Simulation summary

transition-state theory on r2SCAN+rVV10 run on methylated amorphous SiO2 with 2.8 Si-CH3/nm² and 1.4 OH/nm² (model of SiOCH), acetic acid adsorbed, slab cell with a surface area of 1.45 nm² (remark: not checked against measurements; a lower, reacted state exists; one patch of a glass that a learned potential made; the slab may have a lower form) finished: Arrhenius activation energy of molecular desorption (250 °C) = 0.74 eV, log10 of the prefactor of molecular desorption in s⁻¹ (250 °C) = 17.1, log10 of the rate constant of molecular desorption in s⁻¹ (150 °C) = 8.2, log10 of the rate constant of molecular desorption in s⁻¹ (250 °C) = 9.9, log10 of the rate constant of molecular desorption in s⁻¹ (350 °C) = 11.1, log10 of the rate constant of molecular desorption in s⁻¹ (450 °C) = 11.9
transition-state theory on ωB97M-V//r2SCAN+rVV10 run on amorphous Si3N4 with 4.3 NH2 and 4.3 NH per nm², (cyclopentadienyl)trimethoxohafnium adsorbed, 1.16 nm² cell (remark: not checked against measurements; one patch of a glass that a learned potential made; the slab has a lower form) finished: Arrhenius activation energy of molecular desorption (250 °C) = 1.33 eV, log10 of the rate constant of molecular desorption in s⁻¹ (150 °C) = 6.7, log10 of the rate constant of molecular desorption in s⁻¹ (250 °C) = 9.8, log10 of the rate constant of molecular desorption in s⁻¹ (350 °C) = 11.8
transition-state theory on r2SCAN+rVV10 run on bare ruthenium(0001), HfCl4 adsorbed on a full inhibitor layer of trimethoxy(propyl)silane (bound by Si(nPr)(OMe)3 → SiC6H15O3* + ½ H2; 1.9 per nm²), slab cell with a surface area of 1.57 nm² (remark: not checked against measurements; with estimated vibrations) finished: Arrhenius activation energy of molecular desorption (250 °C) = 0.86 eV, log10 of the prefactor of molecular desorption in s⁻¹ (250 °C) = 17.0, log10 of the rate constant of molecular desorption in s⁻¹ (150 °C) = 6.7, log10 of the rate constant of molecular desorption in s⁻¹ (250 °C) = 8.7, log10 of the rate constant of molecular desorption in s⁻¹ (350 °C) = 10.0
transition-state theory on r2SCAN+rVV10 run on bare tungsten(110), MoCl5 adsorbed on a full inhibitor layer of acetylacetone (enol) (bound by Hacac → C5H7O2* + ½ H2; 2.7 per nm²), less one molecule per cell,, slab cell with a surface area of 1.48 nm² (remark: not checked against measurements; with estimated vibrations) finished: Arrhenius activation energy of molecular desorption (400 °C) = 6.68 eV, log10 of the prefactor of molecular desorption in s⁻¹ (400 °C) = 18.7, log10 of the rate constant of molecular desorption in s⁻¹ (250 °C) = -45.7, log10 of the rate constant of molecular desorption in s⁻¹ (400 °C) = -31.4, log10 of the rate constant of molecular desorption in s⁻¹ (550 °C) = -22.3
transition-state theory on optB88-vdW//r2SCAN+rVV10 run on clean (100) surface of TiN, tricarbonyl(trimethylenemethane)ruthenium adsorbed on a full inhibitor layer of CF3COOH (bound by CF3COOH → C2O2F3* + ½ H2; 5.6 per nm²), less one molecule per cell,, slab cell with a surface area of 1.78 nm² (remark: not checked against measurements; its electronic state is in doubt; with estimated vibrations) finished: Arrhenius activation energy of molecular desorption (250 °C) = 0.69 eV, log10 of the rate constant of molecular desorption in s⁻¹ (150 °C) = 9.3, log10 of the rate constant of molecular desorption in s⁻¹ (250 °C) = 10.9, log10 of the rate constant of molecular desorption in s⁻¹ (350 °C) = 12.0
transition-state theory on r2SCAN+rVV10 run on bare molybdenum(110), MoO2Cl2 adsorbed on a full inhibitor layer of butanoic acid (bound by nPrCOOH → C4H7O* + O* + ½ H2; 3.9 per nm²), less one molecule per cell,, slab cell with a surface area of 1.54 nm² (remark: not checked against measurements; with estimated vibrations) finished: Arrhenius activation energy of molecular desorption (400 °C) = 2.67 eV, log10 of the prefactor of molecular desorption in s⁻¹ (400 °C) = 18.2, log10 of the rate constant of molecular desorption in s⁻¹ (250 °C) = -7.6, log10 of the rate constant of molecular desorption in s⁻¹ (400 °C) = -1.8, log10 of the rate constant of molecular desorption in s⁻¹ (550 °C) = 1.8
transition-state theory on r2SCAN+rVV10 run on amorphous Al2O3 with 7.2 OH per nm², HfCl4 adsorbed, 1.11 nm² cell (remark: not checked against measurements; includes a surface proton's move; one patch of a glass that a learned potential made; the slab has a lower form) finished: Arrhenius activation energy of molecular desorption (250 °C) = 2.46 eV, log10 of the prefactor of molecular desorption in s⁻¹ (250 °C) = 18.3, log10 of the rate constant of molecular desorption in s⁻¹ (150 °C) = -11.1, log10 of the rate constant of molecular desorption in s⁻¹ (250 °C) = -5.4, log10 of the rate constant of molecular desorption in s⁻¹ (350 °C) = -1.6, log10 of the rate constant of molecular desorption in s⁻¹ (450 °C) = 1.1
transition-state theory on r2SCAN+rVV10 run on non-crystalline HfO2 with 6.7 surface OH groups per square nanometer, HfI4 adsorbed on a full inhibitor layer of ethanol (bound by EtOH + OH* → C2H5O* + H2O; 5.9 per nm²), less one molecule per cell,, slab cell with a surface area of 1.19 nm² (remark: not checked against measurements; one patch of a glass that a learned potential made; with estimated vibrations) finished: Arrhenius activation energy of molecular desorption (250 °C) = 0.65 eV, log10 of the prefactor of molecular desorption in s⁻¹ (250 °C) = 17.8, log10 of the rate constant of molecular desorption in s⁻¹ (150 °C) = 10.0, log10 of the rate constant of molecular desorption in s⁻¹ (250 °C) = 11.5, log10 of the rate constant of molecular desorption in s⁻¹ (350 °C) = 12.5
transition-state theory on rev-vdW-DF2//r2SCAN+rVV10 run on bare Cu(111), diethyl sulfide adsorbed, 0.88 nm² cell (remark: this method missed its lab check on desorption) finished: Arrhenius activation energy of molecular desorption (250 °C) = 0.86 eV, log10 of the rate constant of molecular desorption in s⁻¹ (150 °C) = 6.3, log10 of the rate constant of molecular desorption in s⁻¹ (250 °C) = 8.3, log10 of the rate constant of molecular desorption in s⁻¹ (350 °C) = 9.6, log10 of the rate constant of molecular desorption in s⁻¹ (450 °C) = 10.5